DFT results

elemental rhodium (Fm-3m), random substitution of rhodium by sulfur, 5.8 defects per 100 lattice sites; PBEsol (remark: many defects may have changed form on relaxing); atomic RMSD from ideal lattice sites: 0.18 Å; largest principal lattice strain in any cell vs. the perfect crystal at the same volume (±2 points): 0.4 %
trivanadium silicide (Pm-3n), randomly distributed Si vacancies, 6.2 per 100 lattice sites, i.e. 25% of the Si sublattice, ferromagnetic initialization; PBEsol (remark: many defects may have changed form on relaxing); atomic RMSD from ideal lattice sites: 0.50 Å; largest principal lattice strain in any cell vs. the perfect crystal at the same volume (±2 points): 1.6 %